Calculated properties

## tetragonal Cd3SnTe4 (I-42m), neutral vacancy on the Cd sublattice (VCd) (site 2 of 2), supercell size: 32 atoms, reference: pure elements
PBEsol results
remark: doubtful
formation enthalpy: 0.64 eV